## ordered TiTa₀.₅Nb₁.₅(001) surface in P1̄, 13.8-Å-thick slab
HSE06 results
WF: 4.74 eV

## La4NiGa3 in Pmm2
SOGGA results
density of electronic states g(E) within roughly 0.4 eV on either side of the Fermi level: 1.044 states/eV per atom

## Ag2Al7 in P-31m, (11-20) surface, 7.6 Å film
r2SCAN results
E_surf: 0.95 J/m2

## BaCa₂Mg₂Sn₂ in R3̄m
r2SCAN results
density of electronic states g(E) within roughly 0.2 eV on either side of the Fermi level: 0.201 states/eV per atom

## La₂GeBr₂ in C2/m
r2SCAN+D3(BJ) results
G_Hill: 15.26 GPa
Hill Young's modulus E_H: 38.18 GPa
isotropic Poisson ratio (VRH): 0.251

## Zr3Fe in P4/mmm, (110) surface, 9.0 Å film
MS-B86bl results
remark: doubtful
magnetization M: 0.13 μ_B/atom

## YAsS₄ in P1̄, freestanding sheet, number of layers: 1
rev-vdW-DF2 results
ionization potential (IP): 6.83 eV

## Ca2AsH in P4/nmm, (001) surface, 8.1 Å film
r2SCAN+rVV10 results
ionization potential (IP): 3.18 eV